DFT results

SevenNet-0 (machine-learned potential) run on O4SnTe [Cmmm, No. 65] finished: G_H = 58.30 GPa, VRH Young's modulus = 155.4 GPa